First-principles data

| compound | symmetry | system | functional | formation energy per atom [eV atom⁻¹] | experimental value |
|---|---|---|---|---|---|
| monoclinic WO<sub>2</sub> | - | using the r²SCAN-relaxed structure | RPA | -2.0 | formation enthalpy = -589.5 kJ/mol (298.15 K) |
| Sr2CuO2Cl2 | I4/mmm | - | GGA-PBEsol | -2.2 | - |
| half-Heusler HfPdSn | - | - | PBE0 | -0.9 | - |
| Ruddlesden-Popper Sr<sub>2</sub>TiO<sub>4</sub> | - | - | PET-OMATPES (a learned potential that was trained on r²SCAN), at its own relaxed structure and not DFT's | -3.3 | formation enthalpy = -2287.4 kJ/mol, or -3.3868 eV/atom (298 K) |